First-principles data

According to r²SCAN+rVV10//rev-vdW-DF2, the decomposition of surface-bound CH2NCH2 to surface-bound CH2NCH and hydrogen adatom on Cu(111) (remark: not checked against measurements) has an energy of reaction with all species adsorbed separately of 0.59 eV. According to transition-state theory on PBEsol with r²SCAN+rVV10's prefactor, an isolated Sb adatom on Ru(0001) (remark: the same calculation in r2SCAN+rVV10 missed its lab check on barriers; only a scale, as the barrier is under 3 kT) has a surface-diffusion hop rate per path, lowest-barrier direction, 400 °C of 1.2e+11 s⁻¹. According to DFT (LDA), a perovskite SrTiO3/LaAlO3 (001) superlattice (period of 1 + 1 cation planes, relaxed to zero stress) (remark: not checked against measurements) has an E_form from 0.5 perovskite-type SrTiO3 and 0.5 perovskite-type LaAlO3 of 21.5 meV per formula unit. According to HSE06 ΔSCF on r²SCAN+rVV10 geometries, a C atom (bonded to 3 H and N; one of 6 alike) of intact adsorbed SiH(NMe2)3 on bare Si(100), with buckled dimers (p(2×2)) (coverage 0.85 per nm²) (remark: its lab check passed, but had no case like this; at best metastable, as a reacted form is lower) has an EB(C 1s) (adsorbate-free surface E_vac = 0, calibrated to one experimental line) of 292.66 eV. At the r²SCAN+rVV10 level, PCl3 adsorbed on adsorbate-free Ge(100) with p(2×2) dimer buckling (1.28 nm² of surface per supercell) shows a Δμ per cell on adsorption (positive for positive end outward) of 0.27 e Å, a zero-point energy correction to the adsorption energy of 0.03 eV and a harmonic ΔS of adsorption at 250 °C and 1 bar of -165 J/(mol K). At the r²SCAN+rVV10 level, a free-standing (100) film of 5 cation layers cut from body-centred tetragonal (P42/mnm) AlN (indexed on a 5.3 × 5.3 × 3.1 Å cell, bare) (remark: the same calculation in HSE06 missed its lab check; the k-mesh can miss a band edge) shows a depth of the bulk valence band maximum below the average of the two surface vacuum levels of 6.22 eV. At the binary-encounter-Bethe (BEB) theory on Hartree-Fock orbitals with an ωB97M-V threshold level, gaseous InMe2(OH) (name: hydroxodimethylindium) (remark: not checked against measurements) shows a total electron impact ionisation cross-section at 10 eV of 0.0459 Å², a total electron impact ionisation cross-section at 12 eV of 0.386 Å², a total electron impact ionisation cross-section at 15 eV of 1.29 Å², a total electron impact ionisation cross-section at 20 eV of 3.83 Å², a total electron impact ionisation cross-section at 30 eV of 7.36 Å² and a total electron impact ionisation cross-section at 50 eV of 10.7 Å². According to RPBE-D3//r²SCAN+rVV10, HfCp(NMe2)3 adsorbed on hydroxylated rutile SnO2(110), with 4.7 terminal OH and 4.7 bridging OH per nm² (coverage 0.78 per nm², reacted: HfC11H24N3 (with H from the surface, on O)) (remark: not checked against measurements; depends on the slab's thickness; other products may be lower) has an adsorption energy of the reacted state relative to the gas-phase molecule (negative if exothermic) of -1.52 eV. According to r²SCAN with a full core hole, the O atom (of those within 4 Å) whose 1s level changes most at an O vacancy (charge 0) in amorphous InGaZnO4 (remark: such values missed their lab check; a learned potential made the glass; some sites may ionize in a larger cell; some sites include a lasting rearrangement of the glass) has a mean O K-edge absorption onset over 64 sites (cross-section threshold 0.25 Mb, 1 eV broadening, calibrated to the measured ZnO peak) of 531.78 eV, a lowest site-resolved O K-edge NEXAFS onset (64 sites, threshold of 0.25 Mb, spectra broadened by 1 eV and calibrated to the experimental peak of ZnO) of 530.65 eV, a highest O K-edge XAS onset energy among 64 sites (at a cross section of 0.25 Mb, broadened by 1 eV, aligned to the experimental ZnO peak) of 532.85 eV, a 1σ width of the distribution of O K-edge absorption onset energies over 64 sites of 0.48 eV, a mean O K-edge leading-edge position at 0.25 Mb for the 3 sites with 2 Ga and 1 Zn in the first coordination shell (1 eV broadening, calibrated to the experimental ZnO peak position) of 532.58 eV and a mean O K-edge leading-edge position at 0.25 Mb for the 6 sites with 1 Ga and 2 Zn in the first coordination shell (1 eV broadening, calibrated to the experimental ZnO peak position) of 531.91 eV. At the ωB97M-V//ωB97X-D3(BJ) level, the gas-phase dissociative electron attachment e⁻ + PtMe → Pt⁻ + CH3 (remark: not checked against measurements; unsure, as CCSD(T) disagrees) shows a 0 K thermochemical threshold energy of 1.20 eV. According to DFT (r2SCAN), Mn impurity at the bcc Mo Σ5 (310)[001] symmetric tilt GB (taking the place of molybdenum atoms, 3.19 solute atoms per square nanometre) (remark: the functionals differ on the solute's moment) has a Mn solute magnetic moment of 3.14 Bohr magnetons. At the r²SCAN+rVV10 level, Bi(OtBu)3 adsorbed on α-cristobalite SiO2(101) with 4.9 single silanols per nm² (molecular adsorption, coverage 0.61 nm⁻²) (remark: this method missed its lab check) shows an E_slab+ads − E_slab − E_ads,free of -1.67 eV.